rev-vdW-DF2 run on decomposition of adsorbed BHN(CH3)2 to adsorbed N(CH3)2 and adsorbed BH on the W(110) surface finished: d(B–N) at the transition state for the bond being cleaved = 2.31 Å, ν‡ (magnitude of the imaginary frequency, fixed slab) = 274 cm^-1, net charge on the adsorbate at the saddle point (Bader partitioning) = -0.92 e, zero-point energy contribution to the forward activation barrier = -0.09 eV
rev-vdW-DF2 run on BN* + * → B* + N* on Al/Sc-terminated Al3Sc(111), with * a surface site (remark: the surface itself rearranges) finished: d(B–N) at the transition state for the bond being cleaved = 2.23 Å, ν‡ (magnitude of the imaginary frequency, fixed slab) = 160 cm^-1, net charge on the adsorbate at the saddle point (Bader partitioning) = -3.94 e, zero-point energy contribution to the forward activation barrier = -0.06 eV